Simulation summary

Crystal; Method; Most stable charge state for E_F at midgap [e]; Most positive stable charge state [e]; Lower end of the range of stable charges [e]
Ca_W in free-standing monolayer 2H-WSe2; dielectric-dependent range-separated hybrid r2SCAN; -1; 1; -2